DFT results

hexagonal Ta2BP (#194)
functional: DFT-PBEsol
heat of formation: -0.91 eV/atom

trigonal TaW3S2Se6 (#156)
functional: sX-LDA
density of states within about 0.4 eV of the Fermi energy: 0.174 states/eV per atom

cubic VNi2Ga (#225)
functional: DFT-HSE06
remark: doubtful: it includes the strain energy of another functional's geometry
heat of formation: -0.32 eV/atom

rhombohedral Pt3TeSe5 (#146), 2D form, 1 monolayer
functional: rVV10
remark: doubtful
ionisation energy: 5.75 eV

monoclinic strontium metavanadate (#12), (110) surface, 10.0-Å-thick slab
functional: SCAN+rVV10
remark: doubtful: the cells may differ in a second way, such as a distortion that only some of them made, so their differences needn't come from the stated change
EA: 3.82 eV

Sr2LuNbO6 double perovskite, neutral strontium vacancy (V_Sr), supercell size: 40 atoms, reference: pure elements
functional: PET-OMat-S+D3(BJ) (machine-learned potential)
formation enthalpy: 8.83 eV

γ-pentaniobium trisilicide, potassium substituting for niobium (K_Nb) (8-fold site), substituted fraction x = 1/20
functional: r2SCAN+SOC
substitutional energy: 6.45 eV

rhombohedral GaAlS3 (#155), selenium substituting for sulfur (Se_S) (site 1 of 2), substituted fraction x = 1/24
functional: DFT (LDA)
remark: doubtful: it includes the strain energy of another functional's geometry
substitutional energy: 0.70 eV